crystal  symmetry  case  theory  remark  result
NbMo7  No. 12  -  RPBE  without LO-TO splitting  highest phonon wavenumber at q = 0 (without LO–TO splitting) 264 1/cm
TaNbO4  No. 65  -  SevenNet-0 (machine-learned potential)  -  V/N 12.1 A^3/atom
WSiC2  No. 156  +0.5% biaxial strain parallel to (0001)  PBEsol  -  E_strained − E_unstrained 0.805 meV atom⁻¹; average in-plane normal stress (+ tensile, − compressive) 2.191 GPa
SnAl2HfO6  R3  -  MACE-MPA-0 (machine-learned potential)  without LO-TO splitting  highest phonon wavenumber at q = 0 (without LO–TO splitting) 696 1/cm